DFT results

crystal & space group & method & remark & E$_{mix}$ (ref. RuIn$_{2}$ and RuPb$_{2}$, both P4/mmm) [meV atom⁻¹] \\
\hline
Pb$_{3}$InRu$_{2}$ & No. 69 & PET-OMAD-S (machine-learned potential) & doubtful: the cell and its end members may not have kept one structure & 24.30 \\